As3 La4 (space group I4̄3d, cubic) | DFT-PBEsol | elastic shear modulus: 36 GPa | Young's modulus E: 92 GPa